r2SCAN predicts that Sn<sub>5</sub>ZnSe<sub>3</sub>Te<sub>3</sub> (P3m1, no. 156) has a formation energy of -0.18 eV/atom. r2SCAN predicts that W<sub>2</sub>MoGe<sub>6</sub> (C222, no. 21) has a formation energy of 0.13 eV/atom. PET-MAD-S 1.6 (machine-learned potential) predicts that GaSc2B2P4N (Imm2) has a formation energy of -0.67 eV/atom. HSE06 gives InAl<sub>3</sub>N<sub>2</sub>Sb<sub>2</sub> (Cmm2, no. 35) (remark: doubtful: it includes the strain energy of another functional's geometry) a formation energy of -0.33 eV/atom. rev-vdW-DF2 predicts that Al4TeSe2S (P3m1) has a formation energy of -0.67 eV/atom. OFR2 gives CrTa<sub>4</sub>NbB<sub>6</sub> (P2/m, no. 10) a formation energy of -0.52 eV/atom. SCAN+rVV10 gives TaVZr<sub>2</sub>Se<sub>8</sub> (P-1, no. 2) (remark: doubtful: it includes the strain energy of another functional's geometry) a formation energy of -1.14 eV/atom. rVV10 predicts that C6H8FNO2 (P41) has a formation energy of -0.34 eV/atom. HSE06 predicts that Pb2CdSeO6 (Fm-3m) has a formation energy of -0.85 eV/atom. PBEsol gives Zr<sub>2</sub>Au<sub>4</sub>Zn<sub>3</sub> (C2/m, no. 12) a formation energy of -0.40 eV/atom. MS1 gives ordered Sn<sub>0.25</sub>Ge<sub>0.125</sub>Si<sub>0.625</sub> (Imm2, no. 44) (remark: doubtful: it includes the strain energy of another functional's geometry) a formation energy of 0.18 eV/atom. PBEsol predicts that Ca<sub>2</sub>PH (P4/nmm, no. 129) has a formation energy of -0.95 eV/atom. RPA@PBEsol predicts that ZnIr<sub>2</sub>Ge (Fm-3m, no. 225) (remark: doubtful: it includes the strain energy of another functional's geometry) has a formation energy of -0.18 eV/atom. PBEsol predicts that HgSb2SeSCl2 (Cm) has a formation energy of -0.45 eV/atom. PBEsol predicts that Au2PdAg (Fm-3m) has a formation energy of -0.06 eV/atom. LAK predicts that Pt<sub>3</sub>Ti<sub>2</sub>CuAl<sub>6</sub> (Cmmm, no. 65) (remark: doubtful: it includes the strain energy of another functional's geometry) has a formation energy of -0.72 eV/atom. SCAN predicts that HfV<sub>2</sub>TiN<sub>2</sub> (Pm, no. 6) (remark: doubtful: it includes the strain energy of another functional's geometry) has a formation energy of -1.18 eV/atom. rev-vdW-DF2 gives Bi3SbSe2Te4 (Pm) a formation energy of -0.27 eV/atom. LDA predicts that Hg<sub>3</sub>Zn<sub>3</sub>Se<sub>4</sub>Te<sub>2</sub> (P3m1, no. 156) has a formation energy of -0.28 eV/atom. HSE06 gives Hf2ZrSnTe6S2 (P2/m) (remark: doubtful: it includes the strain energy of another functional's geometry) a formation energy of -0.94 eV/atom. rev-vdW-DF2 gives HfW<sub>2</sub>Se<sub>8</sub> (P-3m1, no. 164) a formation energy of -0.20 eV/atom. RPA@r2SCAN predicts that Y2CoCuO6 (R-3) has a formation energy of -2.34 eV/atom. HSE06+D3(BJ) gives C<sub>32</sub>H<sub>26</sub>N<sub>2</sub>O<sub>4</sub> (P-1, no. 2) (remark: doubtful: the cell isn't fully relaxed) a formation energy of -0.19 eV/atom. HSE06 gives CaMgAg<sub>2</sub>Al<sub>2</sub> (P-3m1, no. 164) (remark: doubtful: it includes the strain energy of another functional's geometry) a formation energy of -0.21 eV/atom. rMS-RPBEl gives Nb4Ga2GeC (P-3m1) (remark: doubtful: it includes the strain energy of another functional's geometry) a formation energy of -0.38 eV/atom. HSE06 gives Sr2SnSb2 (Immm) (remark: doubtful: it includes the strain energy of another functional's geometry) a formation energy of -0.80 eV/atom. PBEsol predicts that CrRu8 (I4/mmm) has a formation energy of 0.12 eV/atom. r2SCAN predicts that Ti5Nb4Ir (P4/mmm) has a formation energy of -0.15 eV/atom. r2SCAN gives CaCoRuGe<sub>2</sub> (I-4m2, no. 119) a formation energy of -0.48 eV/atom. r2SCAN gives Ca<sub>2</sub>AgBiS<sub>4</sub> (P2/m, no. 10) a formation energy of -1.32 eV/atom. r2SCAN+rVV10 predicts that Mg<sub>3</sub>La<sub>2</sub>O<sub>6</sub> (R3m, no. 160) has a formation energy of -3.03 eV/atom. rev-vdW-DF2 predicts that Ti<sub>3</sub>Te<sub>4</sub> (R-3m, no. 166) has a formation energy of -0.45 eV/atom.